4H-SiC(0001), with one OH on each top Si atom, ordered monolayer of the silanetriol C11H27NO3Si (O-H* + R-Si(OH)3 → O-Si(OH)2R* + H2O, R = 11-aminoundecyl), 3.49 molecules per nm², 2 per cell by r2SCAN+rVV10 on rev-vdW-DF2 geometries (remark: this kind of calculation missed its lab check; on the hexagonally stacked one of this polytype's two terraces; such changes were mostly too negative; the silanes aren't cross-linked; the uncoated slab has two close forms, which differ in work function) -> change in work function on coating (the step in the vacuum level, with no band bending) 0.32 eV
bare (110) surface of RuO$_2$, ordered monolayer of the amine C8H19N (R-NH2 → RNH2*, R = octyl), grafting density 5.1 molecules/nm², 2 per simulation cell by r2SCAN+rVV10 on rev-vdW-DF2 geometries (remark: this kind of calculation missed its lab check; r2SCAN+rVV10's magnetism here may be an artefact; such changes were mostly too negative; without spin, though the layer may be magnetic) -> change in work function on coating -2.76 eV
bare Cu(110), ordered monolayer of the phosphonic acid C4H11O3P (R-PO(OH)2 → RPO3H* + ½ H2, R = butyl), 3.19 molecules per nm², 2 per cell by optB88-vdW on rev-vdW-DF2 geometries (remark: this kind of calculation missed its lab check; such changes were mostly too negative; noisy by about 0.05 eV; a thicker slab binds a little more weakly) -> change in work function on coating -0.93 eV
adsorbate-free Pt(111) surface, ordered monolayer of the thiol C2H6S (R-SH → RS* + ½ H2, R = ethyl), grafting density 4.28 molecules/nm², 2 per simulation cell by BEEF-vdW on rev-vdW-DF2 geometries (remark: this kind of calculation missed its lab check; such changes were mostly too negative) -> change in work function on coating -2.08 eV